Simulation summary

wurtzite AlN doped with 33.3% Y on the cation sites, (0001) film at +1% biaxial strain, one quasi-random Al32Y16N48 cell; HSE06 on r2SCAN+rVV10 geometries (remark: this method missed its lab check); calculated band gap (counting any defect levels) 3.8 eV
monoclinic (P21/c) HfO2 with Gd on 6.25% of the cation sites and compensating vacancies on 1.56% of the O sites, clamped to the polar phase's (001) plane at +2% biaxial strain, in its own lowest orientation, one quasi-random Hf30Gd2O63 cell; HSE06 on r2SCAN+rVV10 geometries (remark: not checked against measurements; 4f levels left out); calculated band gap (counting any defect levels) 5.4 eV
wurtzite AlN doped with 16.7% Lu on the cation sites, stress-free, one quasi-random Al40Lu8N48 cell; HSE06 (remark: this method missed its lab check); calculated band gap (counting any defect levels) 4.9 eV
Y- and F-doped o-ZrO2 (Pca2₁), Y on 12.5% of cation sites and F on 6.25% of anion sites, stress-free, one quasi-random Zr28Y4O60F4 cell; LDA (remark: not checked against measurements); calculated band gap (counting any defect levels) 3.9 eV
Sc-substituted polar orthorhombic HfO2 with Sc on 18.8% of cation sites and 4.69% of the O sites vacant to compensate it, stress-free, one quasi-random Hf26Sc6O61 cell; HSE06 on r2SCAN+rVV10 geometries (remark: not checked against measurements; the polar phase is strongly distorted; a more distorted form of the stress-free polar phase is lower); calculated band gap (counting any defect levels) 5.5 eV
wurtzite GaN doped with 50% Gd on the cation sites, stress-free, one quasi-random Ga24Gd24N48 cell; r²SCAN (remark: the same calculation in HSE06 missed its lab check; 4f levels left out); calculated band gap (counting any defect levels) 2.0 eV
B1-phase AlN with Cr occupying 4.17% of cation sites, stress-free, one quasi-random Al46Cr2N48 cell; PBEsol (remark: the same calculation in HSE06 missed its lab check); calculated band gap (counting any defect levels) 2.0 eV
Al-doped, O-deficient anatase TiO2 (2 Al_Ti + 1 V_O in 8 f.u.), lowest arrangement found, stress-free, space group P-1; HSE06 on r2SCAN+rVV10 geometries (remark: not checked against measurements; the anatase cell is partly reconstructed; a lower form of the anatase cell exists); calculated band gap 4.4 eV
Fe-substituted polar orthorhombic Hf0.5Zr0.5O2 with Fe on 18.8% of cation sites and 4.69% of the O sites vacant to compensate it, stress-free, one quasi-random Hf13Zr13Fe6O61 cell, uniform polarization reversal through the tetragonal structure; HSE06 on r2SCAN+rVV10 geometries (remark: an electronic state is unsure; the tetragonal structure is no minimum here, so the path may pass by others); calculated band gap (at the transition state) 3.5 eV
monoclinic (P21/c) Hf0.5Zr0.5O2 with In on 6.25% of the cation sites and Ta on 6.25% of the cation sites, stress-free, one quasi-random Hf14Zr14In2Ta2O64 cell; HSE06 (remark: not checked against measurements); calculated band gap (counting any defect levels) 5.2 eV
parallel-stacked bilayer WSe2 in AbA BcB registry, at +1% biaxial strain, sites lettered from the bottom, anions in capitals; optB86b-vdW (remark: not checked against measurements); calculated band gap 1.3 eV
180° domain wall on (10-10) in R3c LiNbO3, the X wall, at -2% biaxial strain across the polar axis; r2SCAN+rVV10 (remark: not checked against measurements); calculated band gap (of a single domain, on the supercell's k-mesh) 4.0 eV; calculated band gap (with the walls, on the supercell's k-mesh) 3.2 eV; valence band edge relative to a single domain's 0.19 eV; conduction band edge relative to a single domain's -0.60 eV
polar orthorhombic HfO2 (space group Pca2_1) with 3.12% of the cations replaced by Lu and 3.12% by Ta, stress-free, one quasi-random Hf30LuTaO64 cell, lowest unconstrained path found for polarization reversal in 32 formula units; HSE06 on r2SCAN+rVV10 geometries; calculated band gap (at the transition state) 5.4 eV
t-HfO2:Sr (P42/nmc) with 9.38% Sr on the cation sublattice and 4.69% charge-compensating V_O on the O sublattice, stress-free, one quasi-random Hf29Sr3O61 cell; HSE06 (remark: not checked against measurements; the tetragonal cell is distorted, and is tetragonal only on average); calculated band gap (counting any defect levels) 5.8 eV
rutile-type TiO2 with 2 Ga on the Ti sublattice and 2 Cl on the O sublattice per 8-formula-unit cell, lowest arrangement found, stress-free, space group Cm; DD-PBE0 on r2SCAN+rVV10 geometries (remark: not checked against measurements); calculated band gap 3.9 eV
polar orthorhombic (Pca21) HfO2 with Al on 12.5% of the cation sites and compensating vacancies on 3.12% of the O sites, (001) film at -2% biaxial strain, one quasi-random Hf28Al4O62 cell; HSE06 on r2SCAN+rVV10 geometries (remark: not checked against measurements; a more distorted form of the stress-free polar phase is lower); calculated band gap (counting any defect levels) 5.4 eV
Sr-substituted polar orthorhombic Hf0.5Zr0.5O2 with Sr on 6.25% of cation sites and 3.12% of the O sites vacant to compensate it, (001) film at -2% biaxial strain, one quasi-random Hf15Zr15Sr2O62 cell; r2SCAN+rVV10 (remark: not checked against measurements); calculated band gap (counting any defect levels) 4.1 eV
ZrO2, tetragonal, S.G. P42/nmc, cation sites 12.5% Gd and 12.5% Ta, stress-free, one quasi-random Zr24Gd4Ta4O64 cell; PBEsol (remark: not checked against measurements; 4f levels left out); calculated band gap (counting any defect levels) 3.8 eV
Ta- and N-doped o-HfO2 (Pca2₁), Ta on 12.5% of cation sites and N on 6.25% of anion sites, stress-free, one quasi-random Hf28Ta4O60N4 cell, uniform polarization reversal through the tetragonal structure; HSE06 on r2SCAN+rVV10 geometries (remark: the tetragonal structure is distorted); calculated band gap (at the transition state) 4.5 eV
wurtzite-type Al0.75Sc0.25N substituted with zinc on 6.25% of the cation sites and compensating nitrogen vacancies on 2.08% of the nitrogen sites, stress-free, one quasi-random Al33Sc12Zn3N47 cell, uniform polarization reversal through the layered hexagonal structure; HSE06 on r2SCAN+rVV10 geometries; calculated band gap (at the transition state) 1.6 eV
Ga-substituted polar orthorhombic Hf0.5Zr0.5O2 with Ga on 6.25% of cation sites and 1.56% of the O sites vacant to compensate it, clamped to the polar phase's (001) plane at -3% biaxial strain, in its own lowest orientation, one quasi-random Hf15Zr15Ga2O63 cell; HSE06 on r2SCAN+rVV10 geometries (remark: not checked against measurements); calculated band gap (counting any defect levels) 5.1 eV
antipolar orthorhombic (Pbca) Hf0.5Zr0.5O2 with Gd on 12.5% of the cation sites, Ge on 6.25% of the cation sites and compensating vacancies on 3.12% of the O sites, stress-free, one quasi-random Hf13Zr13Gd4Ge2O62 cell; HSE06 on r2SCAN+rVV10 geometries (remark: not checked against measurements; 4f levels left out); calculated band gap (counting any defect levels) 5.3 eV
wurtzite GaN with Ca on 8.33% of the cation sites and Ti on 8.33% of the cation sites, stress-free, one quasi-random Ga40Ca4Ti4N48 cell, lowest unconstrained path found for polarization reversal in 48 formula units; HSE06 on r2SCAN+rVV10 geometries; calculated band gap (at the transition state) 2.9 eV
brookite TiO2 with 1 Al for Ti and 1 P for Ti in 16 formula units, lowest arrangement found, stress-free, space group P1; HSE06 on r2SCAN+rVV10 geometries (remark: not checked against measurements; the brookite cell's phonons weren't tested); calculated band gap 3.8 eV
LaAlO3 (perovskite), (111) film at 0% biaxial strain, space group C2/c; DD-PBE0 on r2SCAN+rVV10 geometries (remark: not checked against measurements; its symmetry isn't settled); calculated band gap 5.5 eV
tetragonal (P42/nmc) HfO2 with Ca on 6.25% of the cation sites and Mo on 6.25% of the cation sites, stress-free, one quasi-random Hf28Ca2Mo2O64 cell; HSE06 (remark: not checked against measurements; the tetragonal cell is distorted, and is tetragonal only on average); calculated band gap (counting any defect levels) 3.8 eV
superlattice of alternating (110) layers of rock-salt SrO and BaO, 2 and 1 cation planes in turn, stress-free, space group Immm; LDA (remark: not checked against measurements); calculated band gap 2.2 eV
perovskite SrTiO3 supercell of 4 formula units with 1 Sr replaced by Bi and another 1 by Na, lowest arrangement found, stress-free, space group Pm; DD-PBE0 on r2SCAN+rVV10 geometries (remark: not checked against measurements); calculated band gap 3.8 eV
superlattice of alternating (001) layers of rock-salt MgO and BeO, 1 and 1 cation planes in turn, stress-free, space group P21; HSE06 on r2SCAN+rVV10 geometries (remark: not checked against measurements; the rock-salt cell is probably only metastable); calculated band gap 6.7 eV
ZrO2:Lu,Nb (3.12 and 3.12 cat%, respectively) in the monoclinic P21/c phase, stress-free, one quasi-random Zr30LuNbO64 cell; PBEsol (remark: not checked against measurements); calculated band gap (counting any defect levels) 3.1 eV
polar o-phase of ZrO2 (Pca2_1) with Ge substituting 6.25% of the cations and 3.12% of the O sites left vacant without charge compensation, stress-free, one quasi-random Zr30Ge2O62 cell, uniform polarization reversal with the polar and spacer layers swapping roles; HSE06 on r2SCAN+rVV10 geometries; calculated band gap (at the transition state) 3.5 eV
Zr-substituted perovskite SrTiO3 (1 Zr on Ti sites per 4 formula units), (111) film at +2% biaxial strain, space group P1; LDA (remark: not checked against measurements; for one orientation of the dopants); calculated band gap 2.3 eV